[PBEsol] RuB (ruthenium boride) in #109: average DOS within approximately ±0.2 eV of the Fermi level = 0.636 states/eV per atom, avg. Fermi velocity v_F = 3.151 10⁵ m/s, direction-averaged ω_p = 4.680 eV, ħω_p,ab = 5.065 eV, ħω_p,c = 3.794 eV, direction-averaged ρλ = 9.571 10⁻¹⁶ Ω m²
[r2SCAN+SOC] WMoIrAl in Pmmm: average DOS within approximately ±0.2 eV of the Fermi level = 0.444 states/eV per atom
[SCAN] intermetallic CoRh2Ni in #119, on the lattice of CoRh2Pt: average DOS within approximately ±0.2 eV of the Fermi level = 0.894 states/eV per atom, avg. Fermi velocity v_F = 2.683 10⁵ m/s, spin polarization ratio near the Fermi energy = -41.44 %, largest on-site spin moment = 2.246 Bohr magnetons
[r2SCAN+SOC] SnTiSe2Te2 in P3m1: average DOS within approximately ±0.2 eV of the Fermi level = 0.270 states/eV per atom
[PBEsol] HfTiC in Fmmm: average DOS within approximately ±0.2 eV of the Fermi level = 0.515 states/eV per atom, shear modulus (VRH average) = 122.3 GPa, Hill-averaged Young's modulus = 302.2 GPa, direction-averaged ω_p = 4.338 eV, direction-averaged ρλ = 12.27 10⁻¹⁶ Ω m², Poisson's ratio (Voigt–Reuss–Hill average) = 0.235
[HSE06] CaZn2SiAs in #107: average DOS within approximately ±0.2 eV of the Fermi level = 0.293 states/eV per atom
[vdW-DF-C09] intermetallic Ti5Ru3 in #123: average DOS within approximately ±0.2 eV of the Fermi level = 0.696 states/eV per atom
[r2SCAN+rVV10] intermetallic CrNi5 in #216 (remark: not the ground state): average DOS within approximately ±0.2 eV of the Fermi level = 1.323 states/eV per atom, spin polarization ratio near the Fermi energy = -32.22 %, largest on-site spin moment = 3.302 Bohr magnetons
[r2SCAN] intermetallic Ca2Pd3In in #166: average DOS within approximately ±0.2 eV of the Fermi level = 0.431 states/eV per atom
[PBEsol] TiHfSb (titanium hafnium antimonide) in #139, on the lattice of TiTaSb: average DOS within approximately ±0.2 eV of the Fermi level = 0.972 states/eV per atom
[r2SCAN] YHfPt4Ge2 (yttrium hafnium platinum germanide) in #187: average DOS within approximately ±0.2 eV of the Fermi level = 0.177 states/eV per atom
[PBEsol] ZrTi3O2S2 in #156, on the lattice of ZrTi3C2S2: average DOS within approximately ±0.2 eV of the Fermi level = 0.680 states/eV per atom